Formula & System & Method & Remark & Result \\
\hline
Si(111) with one Br bonded to every outermost Si atom & etch step (*Si)3SiBr + HBr(g) → (*Si)2SiBr2 + *SiH (HBr breaking the Si-Si back bond), simulation cell with a 1.15 nm² cross-section parallel to the surface & r²SCAN+rVV10 & this method missed its lab check on barriers; a lower path may exist & intrinsic activation energy (relative to the adsorbed reactant) 4.02 eV; transition state energy with respect to the separated reactants 3.83 eV; E_b,rev 1.41 eV; overall barrier height, max(E_j − E_i) for state j after state i 4.02 eV \\
amorphous SiO2 with 4.1 Si-CH3 per nm² & etch step (*O)3Si(CH3) + HF(g) + H2O(g) → (*O)3SiF + CH4(g) + H2O(g) (HF replacing CH3, with H2O as the proton's relay), at the Si that starts bonded to O at 1.61, O at 1.64, O at 1.66 and C at 1.84 Å, whose 1.84 Å bond breaks, 1.45 nm² cell & HSE06-D3(BJ)//r²SCAN+rVV10 & r2SCAN+rVV10 missed its lab check on barriers; a lower path may exist; may include the release of crowding strain; one patch of a glass that a learned potential made; one site of one small amorphous model & energy barrier from the adsorbed reactants to the transition state 2.52 eV; TS energy relative to isolated reactants 1.62 eV; reverse barrier height measured from the adsorbed product state 3.67 eV \\